SiO2(101) (α-cristobalite, 4.9 single silanols/nm²), band of the bend of OH bonded to Si (mixed with the Si-O stretch of O bonded to Hf and Si; the higher in wavenumber of 2 such; one mode per cell) at the reacting site before the step O-Hf(C5H5)(OH)2* + H2O → O-Hf(OH)3* + CpH (earlier: HfCp(NMe2)3 binds at O-H and loses NMe2 as HNMe2, then H2O replaces the grafted group's NMe2 with OH, releasing HNMe2 (twice)), cell area 1.6 nm² / PBEsol (remark: not checked against measurements) / infrared intensity per cell for polarization perpendicular to the surface: 65 km/mol
bare amorphous-InGaZnO4 surface, band of the rock of CH3 bonded to Al (mixed with the Al-C stretch of CH3 bonded to Al; the 3rd highest in wavenumber of 4 such; one mode per cell) at the reacting site before the step AlMe2* → AlMe* + Me* (earlier: AlMe3 monomer dissociates at its bond to Me), cell area 1.2 nm² / rev-vdW-DF2 (remark: not checked against measurements; one small patch, and a learned potential made the glass) / infrared intensity per cell for polarization perpendicular to the surface: 1.8 km/mol
NH2/NH-terminated amorphous Si3N4 (4.3 NH2/nm², 4.3 NH/nm²), band of the symmetric N-H stretch of hydrogen-bonded NH2 bonded to Si (one mode per cell) at the reacting site after the step N-H* + SiMe3(NMe2) → N-SiMe3* + HNMe2, cell area 1.2 nm² / rev-vdW-DF2 (remark: not checked against measurements; one small patch, and a learned potential made the glass; the product may have lower forms) / infrared intensity per cell for polarization perpendicular to the surface: 0.4 km/mol
H/Si(110) (H-capped everywhere but the reacting site), band of the bend of SiH bonded to three Si (2 modes per cell) beside the reacting site before the step SbH3(g) → SbH2* + H* (at two bonded surface atoms (bare Si and bare Si)), cell area 1.3 nm² / rev-vdW-DF2 (remark: not checked against measurements) / infrared intensity per cell for polarization perpendicular to the surface: 1.1 km/mol